Calculated properties

Calculations on Ti5YN4 (1 0 0) (space group #12) with r2SCAN yield a surface energy of 1.31 J/m².
Calculations on Nb8Ti8GaSb7O48 (0 1 0) (space group #1) with r2SCAN yield a surface energy of 0.96 J/m².
Calculations on Ga2AuCuTe2Se2 (2 0 -1) (space group #5) with r2SCAN+rVV10 yield a surface energy of 0.35 J/m².
Calculations on YTlTe4 (0 0 1) (space group #125) with r2SCAN (remark: may be polar) yield a surface energy of 0.33 J/m².
With r2SCAN+rVV10, we obtain for CaFe2O4-type La2BaO4 (1 0 1) a surface energy of 1.06 J/m².
With r2SCAN+rVV10, we obtain for Ge3N4 (10-10) (space group #159) a surface energy of 2.53 J/m².
With r2SCAN, we obtain for ordered Ga0.75Al0.25N (3 1 -3) (space group #8) a surface energy of 2.09 J/m².
With r2SCAN, we obtain for ordered Hf0.5Ti0.5N (1 0 1) (space group #12) a surface energy of 1.62 J/m².
Calculations on ZrHf4C4 (2 0 1) (space group #8) with r2SCAN yield a surface energy of 2.41 J/m².
Calculations on the (110) surface of VCr2B4 (space group Immm) with r2SCAN yield a surface energy of 2.81 J/m².
Calculations on Ti15PbSr8Ba8O48 (1 0 0) (space group #44) with r2SCAN (remark: may be polar) yield a surface energy of 1.47 J/m².
With r2SCAN, we obtain for Ta3NaN5 (1 0 0) (space group #63) a surface energy of 1.20 J/m².